Simulation summary

## ordered Ta0.25Nb0.75Se2 in C2/m, at 5 GPa
GGA-PBEsol results
average volume per atom: 20.1 Å3/atom